First-principles data

Calculations on ClF3 adsorbed on bare Co(0001) (coverage 1.19 per nm², reacted: split into Cl (on Co) and 3 × F (on Co), 3 Cl-F bonds opened) with rev-vdW-DF2 yield a shortest bond length between an Cl atom of the adsorbate and an Co atom of the surface of 2.28 Å.